crystal  space group  system  functional  calculated E_gap [eV]  experiment
TaTiRu2  P4/mmm  -3% biaxial strain in the (100) plane  DFT (PBEsol)  0.0  -
KLi₂PS₄  I-42m  -  DFT-LDA  2.0  -
sodium germanate  Cmc2₁  +2.25% biaxial strain in the (001) plane, other dimensions held  HSE06@PBE  4.7  -
YGaN₂  R-3m  on the lattice of ScGaN2  GW (G₀W₀@PBE)  1.9  -
cadmium germanium nitride  P-6m2  -  rev-vdW-DF2  0.0  -
Mn₂Ir₂SnSi  Pmn2₁  +1% biaxial strain in the (001) plane  DFT (PBE)  0.0  -
Au₄In₇Bi  Amm2  +0.8% biaxial strain in the (100) plane  optB88-vdW  0.0  -
TaHf₂NbGe₄  Pmmm  -  PW91  0.0  -
Cs₄Sb₃Br₃  Cm  -  revPBE+D3(BJ)  0.0  -
GeSi₃  Cm  +0.5% uniaxial strain along [100]  DFT-LDA  0.4  -
ZnScAlSe₄  R3m  at 4 GPa  DFT (PBEsol)  0.6  -
Pb₂ZnS₂Se  P3m1  on the lattice of Pb2SnS2Se  revPBE  0.8  -
Ag₂TaNbO₆  R3  -3% biaxial strain in the (0001) plane  hybrid DFT (HSE06)  2.8  -
rhombohedral tungsten disulfide  -  +3.6% shear strain between [1-100] and [0001]  TPSS  0.9  unstrained WS2 (3R, R3m): optical gap = 2.07 eV
Zn₆STe₅  Cm  -  HSE06@PBE  1.6  -
RuIrCuNi  P4mm  on the lattice of RuIrCuAl  DFT (PBEsol)  0.0  -